DFT results

crystal, symmetry, system, method, result
monoclinic hafnium triselenide, "P21/m, no. 11", -, r²SCAN+D3(BJ), cell volume per atom 23.6 Å3/atom
rhombohedral Li4SrAs2, "R-3m, no. 166", "(11-20) surface, 4.4 Å film", HSE06, mean nearest-neighbour distance 2.540 Å; separation of the film's two opposite outermost atomic planes 2.588 Å; smallest interatomic separation 2.420 Å
rhombohedral YNiCuZn, "R3m, no. 160", "(11-20) surface, 4.1 Å film", HSE06, computed band-gap energy 0.00 eV
monoclinic NbRh, "P2/m, no. 10", -, r2SCAN, mean density of states in a window of roughly ±0.4 eV centred on E_F 0.923 states/eV per atom